Calculated properties

HSE12s run on tetragonal GaZn2Sc (P4/mmm, #123) finished: electronic density of states near the Fermi level (within about 0.4 eV) = 0.447 states/eV per atom, Hill-averaged shear modulus GH = 46.62 GPa, isotropic Young's modulus in the Voigt–Reuss–Hill (VRH) scheme = 116.8 GPa, elastic stiffness constant C11 = 117.4 GPa, elastic stiffness constant C12 = 77.02 GPa, elastic stiffness constant C13 = 49.63 GPa
LDA (VWN) run on orthorhombic Zn2PdAg3Mg2 (Fmmm, #69) finished: electronic density of states near the Fermi level (within about 0.4 eV) = 0.299 states/eV per atom
MGGAC run on tetragonal Ru2YGeP (I4mm, #107) finished: electronic density of states near the Fermi level (within about 0.4 eV) = 0.352 states/eV per atom
optB88-vdW run on tetragonal Ni2HfSi2 (I4/mmm, #139) finished: electronic density of states near the Fermi level (within about 0.4 eV) = 0.545 states/eV per atom